hafnium dioxide (HfO₂) (No. 29), H at an interstitial site next to a Ti atom occupying a Hf lattice site (Hᵢ–Ti_Hf), charge -2, spin 1/2, about C1 symmetry, nucleus: Hf with 7 O at 2.05 to 2.29 Å, 3.39 Å from the atom with the most spin by HSE06 (remark: hardly checked against measurements for such a metal; the electron may be partly the host's own; the isotropic part lacks core polarization) -> isotropic hyperfine coupling constant of ¹⁷⁷Hf 5.75 MHz, ¹⁷⁷Hf anisotropic hyperfine parameter b (A∥ = a + 2b) 0.22 MHz